compound & case & method & remark & standard deviation of the full EPR spectrum due to In, Ga and H hyperfine splittings [mT] & rms width of the whole ESR spectrum from In, Ga and H hyperfine coupling with the dominant nucleus omitted [mT] & spin PR (fraction of the ~170-atom supercell) \\
\hline
a-InGaZnO4 at a low density of 5.24 g/cm³ & O vacancy (charge +1; the missing O was bonded to 2 In and 2 Zn; nearest metals In at 1.8 Å, In at 2.1 Å, Zn at 2.2 Å, Zn at 2.3 Å and Ga at 3.4 Å) & HSE06 on r²SCAN geometries & not checked against measurements; a learned potential made the glass; this form is never the stable one in HSE06 & 350.3 & 20.3 & 0.038 \\